DFT results

PBEsol run on tetragonal TiAg₄S₄ (space group I4̄2m) (remark: doubtful) finished: mean electron mass = 0.91 electron masses